{"compound": "Hf3CuN", "space_group": "Cmcm", "method": "r²SCAN", "bulk modulus [GPa]": 173}